First-principles data

K1 Na1 Te1 [P63/mmc, no. 194] by r2SCAN+rVV10 => calculated band gap 2.3 eV